DFT results

Calculations on thiospinel CuRh2S4 with DFT-r2SCAN yield a net spin moment of 0.00 μB per atom.
Calculations on Na3Ti2TcO9 (P2_1/c) with DFT-r2SCAN yield a net spin moment of 0.00 μB per atom.
Calculations on Ba2AgO2Cl2 (I4/mmm) with DFT-r2SCAN yield a net spin moment of 0.00 μB per atom.
Calculations on Na2GeTeO6 (R3) with DFT-HSE06 yield a net spin moment of 0.00 μB per atom.
With DFT-PBEsol, we obtain for V2ReAl2Si4 (C222) a net spin moment of 0.00 μB per atom.
Calculations on BeNiF6 (R-3) with DFT-HSE06 yield a net spin moment of 0.00 μB per atom.
Calculations on LiSr2AgH6 (Fm-3m) with r2SCAN+rVV10 yield a net spin moment of 0.00 μB per atom.
With r2SCAN+rVV10, we obtain for Cs2TiNiH6 (P4/mmm) (remark: the magnetic order is undecided) a net spin moment of 0.11 μB per atom.
Calculations on GePS (C2) with r2SCAN+rVV10 yield a net spin moment of 0.00 μB per atom.
Calculations on Ca(OH)Br (C2/m) with r2SCAN+rVV10 yield a net spin moment of 0.00 μB per atom.
Calculations on GaAlW2O8 (Cm) with DFT-r2SCAN yield a net spin moment of 0.00 μB per atom.
With DFT-r2SCAN, we obtain for PmInTe2 (R-3m) (remark: 4f moments left out) a net spin moment of 0.00 μB per atom.
With DFT-PBEsol, we obtain for NaIrH3 (Pm-3m) a net spin moment of 0.00 μB per atom.
With DFT-r2SCAN, we obtain for CaBe5 (P6/mmm) a net spin moment of 0.00 μB per atom.
Calculations on CaCoGeH (P4/nmm) with DFT-r2SCAN yield a net spin moment of 0.00 μB per atom.
With r2SCAN+rVV10, we obtain for Y2O2IBr (R3m) a net spin moment of 0.00 μB per atom.
Calculations on Na3VO2F4 (P1) with r2SCAN+rVV10 yield a net spin moment of 0.00 μB per atom.
With DFT-r2SCAN, we obtain for RhCdH3 (Pm-3m) a net spin moment of 0.00 μB per atom.
With r2SCAN+rVV10, we obtain for PdTa2S6 (C2/m) a net spin moment of 0.00 μB per atom.
With r2SCAN+rVV10, we obtain for Nb2Te3 (C2/m) a net spin moment of 0.00 μB per atom.
With optB86b-vdW, we obtain for InBrF2 (C2/m) a net spin moment of 0.00 μB per atom.
Calculations on NaAsP2Se6 (R3) with DFT-r2SCAN yield a net spin moment of 0.00 μB per atom.
Calculations on HfOBr2 (Immm) with DFT-r2SCAN yield a net spin moment of 0.00 μB per atom.
With DFT-r2SCAN, we obtain for CsGaSCl2 (Immm) a net spin moment of 0.00 μB per atom.
Calculations on YAgMgS3 (P3m1) with DFT-PBEsol yield a net spin moment of 0.00 μB per atom.
Calculations on Li2CdOCl2 (Cmc2_1) with DFT-r2SCAN yield a net spin moment of 0.00 μB per atom.
Calculations on Sc2PCl2 (R-3m) with r2SCAN+rVV10 yield a net spin moment of 0.00 μB per atom.
With DFT-r2SCAN, we obtain for AgTh3AsO5 (P4/nmm) a net spin moment of 0.00 μB per atom.
Calculations on Ca2PbN (Cmcm) with DFT-r2SCAN yield a net spin moment of 0.00 μB per atom.
Calculations on AgC4N3 (R-3c) with DFT-r2SCAN yield a net spin moment of 0.00 μB per atom.
Calculations on rock-salt LuTe (Fm-3m) with DFT-r2SCAN yield a net spin moment of 0.00 μB per atom.
With r2SCAN+rVV10, we obtain for Zn(IO3)Cl (R3) a net spin moment of 0.00 μB per atom.